Computed values

Q: What does MACE-MPA-0 (machine-learned potential) give for the (111) surface plane of NiAs2 (nickel diarsenide) in Fm-3m, No. 225 (10.0 Å film)?
A: The surface energy is 0.34 J/m².

Task: estimate the PET-OMAD-S (machine-learned potential) result for Ag2GeO3 in Pmmn.
Answer: V/N 13.5 A^3/atom

Q: What does SCAN give for SnPbC2Si12 in R3m, No. 160?
A: The calculated VBM–CBM gap is 0.00 eV.

Q: What does PW91 give for a (010) film of HfNi (about 15 Å thick, with Zr for the outermost Hf)?
A: The average DOS within approximately ±0.2 eV of the Fermi level is 0.735 states/eV per atom.

Q: What does LDA give for the (110) surface plane of chalcopyrite copper aluminum disulfide (7.4 Å film)?
A: The ionization potential (IP) is 5.62 eV.

Q: What does r2SCAN+D3(BJ) give for a sheet of B4N3P in R-3m (2 layers)?
A: The cleaving energy is 0.30 J/m².

Q: What does PBE give for a neutral Al-on-Ga antisite defect (AlGa) in GaAlNAs in P3m1, No. 156 (36-atom cell, from the pure elements)?
A: The defect formation enthalpy ΔH_f is -0.74 eV.

Q: What does PBEsol give for In5AlAs4P2 in Pmm2?
A: The isotropic aggregate V_P is 4.494 km s⁻¹, the transverse elastic wave velocity in the polycrystal is 2.445 km s⁻¹ and the Debye temperature Θ_D from the average sound velocity is 273.2 K.

Task: estimate the PBE result for a neutral P vacancy in In4As3P in P-43m (32-atom cell, from the pure elements).
Answer: defect formation enthalpy ΔH_f 2.51 eV

Q: What does PBE+D3(BJ) give for ordered Bi4Te0.5Se2.5 in P2/m, No. 10?
A: The density ρ is 8.539 g/cc, the average nearest-neighbor distance is 2.973 angstrom, the lattice constant a is 7.448 angstrom, the cell length b is 4.311 angstrom, the c-axis lattice parameter is 13.53 angstrom and the lattice parameter β (conventional cell) is 100.9 degrees.

Task: estimate the rev-vdW-DF2 result for the (001) surface of rock-salt BaO in Fm-3m (14.0 Å film) (remark: doubtful: it includes the strain energy of another functional's geometry).
Answer: surface energy 0.48 J/m²

Task: estimate the PBE result for an atomically thin sheet of PbZnSe2 (lead zinc selenide) in R3m, No. 160 (4 layers) (remark: doubtful).
Answer: ionization potential (IP) 5.55 eV

Q: What does PBEsol give for the (100) surface plane of PdNiGeSi in Pmn21, No. 31 (6.8 Å film)?
A: The average DOS within approximately ±0.2 eV of the Fermi level is 0.430 states/eV per atom.

Q: What does MACE-MPA-0+D3(BJ) (machine-learned potential) give for a sheet of Bi2Sb2Se3Te3 in Pm (1 layer)?
A: The cleaving energy is 0.44 J/m².

Task: estimate the LDA result for LiGaAsI in R3m, No. 160 (remark: doubtful: it includes the strain energy of another functional's geometry).
Answer: ΔE_f -0.71 eV atom⁻¹

Q: What does r2SCAN give for Ga6P3Sb2As in C2, No. 5?
A: The isotropic aggregate V_P is 5.187 km s⁻¹, the transverse elastic wave velocity in the polycrystal is 3.065 km s⁻¹ and the Debye temperature Θ_D from the average sound velocity is 353.9 K.

Task: estimate the PBEsol result for LiCuO2 (lithium copper oxide) in C2/m, No. 12.
Answer: lattice constant a 5.734 angstrom, cell length b 2.706 angstrom, c-axis lattice parameter 5.505 angstrom, density ρ 4.573 g/cc, average nearest-neighbor distance 1.899 angstrom and lattice parameter β (conventional cell) 119.4 degrees

Q: What does PBEsol give for the (100) surface plane of HfSiO4 (hafnium silicate) in P-421m, No. 113 (6.7 Å film)?
A: The surface energy is 0.90 J/m².

Task: estimate the HSE06@PBE result for an atomically thin sheet of AlOCl (aluminum oxychloride) in Pmmn, No. 59 (1 layer).
Answer: calculated lowest direct bandgap 7.671 eV

Q: What does PBE+D3(BJ) give for a Sb atom occupying a Cd lattice site (SbCd) (site 4 of 5) in ordered CdS0.2Te0.8 in Cm, No. 8 (1 in 15) (remark: doubtful: the moment doesn't fit the electron count, so bands are partly filled on this k-mesh)?
A: The total magnetization of the cell is 0.778 Bohr magnetons and the maximum local spin moment is 0.181 Bohr magnetons.

Task: estimate the r2SCAN result for a neutral vacant Br site (VBr) in Na6O2BrCl in Fm-3m, No. 225 (40-atom cell).
Answer: total magnetization of the cell 1 Bohr magnetons and maximum local spin moment 0.016 Bohr magnetons

Q: What does WC give for a Pd atom occupying a Sn lattice site (PdSn) (site 2 of 3) in HfSn3O8 (hafnium tin oxide) in Pmmm, No. 47 (1 in 6) (remark: doubtful: it includes the strain energy of another functional's geometry)?
A: The substitutional energy is 4.30 eV.

Q: What does PBE+D3(BJ) give for an atomically thin sheet of ε-gallium telluride (1 layer)?
A: The cleaving energy is 0.31 J/m².

Q: What does MACE-MPA-0 (machine-learned potential) give for a neutral Li interstitial in beta-Si3N4 in P63/m (28-atom cell, N-rich)?
A: The defect formation enthalpy ΔH_f is -0.91 eV.

Task: estimate the SevenNet-l3i5 (machine-learned potential) result for AuCoAs2 (gold cobalt arsenide) in P-3m1, No. 164.
Answer: wavenumber of the lowest-lying optical phonon at the Brillouin zone centre (negative if imaginary) 30.26 1/cm

Task: estimate the PBE result for the (001) surface plane of CaO (calcium oxide) (14.3 Å film).
Answer: calculated VBM–CBM gap 2.95 eV
In experiments on bulk CaO (Fm-3m), the band gap is 6.9 eV (direct, from optical data).

Q: What does r2SCAN+rVV10 give for α-tin selenide?
A: The calculated largest energy gap near the Fermi level is 0.805 eV and the calculated energy separation between the highest filled and lowest empty states is 0.805 eV.
Measurements on it find a band gap of 0.9 eV (Pnma, indirect).

Q: What does PBEsol give for the (11-20) surface plane of wurtzite magnesium selenide in P63mc, No. 186 (8.4 Å film)?
A: The ionization potential (IP) is 6.36 eV.

Q: What does PBEsol+D3(BJ) give for the (010) surface of Ga2AlAs2Sb in Imm2 (8.3 Å film) (remark: doubtful: it includes the strain energy of another functional's geometry)?
A: The surface energy is 0.89 J/m².

Task: estimate the PBE+D3(BJ) result for an atomically thin sheet of InGaSeTe in P3m1, No. 156 (1 layer) (remark: doubtful).
Answer: electron affinity χ 4.46 eV

Q: What does PBEsol give for the (100) surface plane of ordered Mg0.5Cd0.5F2 in Cmmm, No. 65 (10.4 Å film)?
A: The ionization potential (IP) is 8.12 eV.

Q: What does r2SCAN give for a Se atom occupying a Sb lattice site (SeSb) in SrAg4Sb2 (strontium silver antimonide) in R-3m, No. 166 (1 in 8)?
A: The average DOS within approximately ±0.4 eV of the Fermi level is 0.185 states/eV per atom.